Computed values

## amorphous SiO₂ at a free-OH density of 1.4 nm⁻², ligand transfer O* + TaF5 → O-TaF4* + F*, which hands F to a top Si atom (originally bonded to 4 O), surface area of 1.45 nm² per cell
r2SCAN+rVV10 results
remark: not checked against measurements; a higher saddle may lie on the way; a lower path may exist; one patch of a glass that a learned potential made; the barrier may be largely the molecule's release from another site; the site is in a strained three-membered ring; the surface is metastable, as it has a lower form
activation energy Ea, referenced to the adsorbed state: 1.10 eV
transition-state energy relative to the separated reactants: -0.27 eV
overall activation energy, taken as the largest climb from any state to a later one: 1.10 eV

## Ge(110), with one H on each top Ge atom, etch step (*Ge)(*GeH)2GeI + HI(g) → (*GeH)2GeI2 + *GeH (HI breaking the Ge-Ge back bond), 1.36 nm² cell
rev-vdW-DF2//r2SCAN+rVV10 results
remark: r2SCAN+rVV10 missed its lab check on barriers; other bonds change too
forward barrier from the adsorbed state: 1.65 eV
transition-state energy relative to the separated reactants: 1.42 eV
activation energy of the reverse reaction: 1.73 eV
effective barrier (largest energy rise from an earlier to a later state along the pathway): 1.65 eV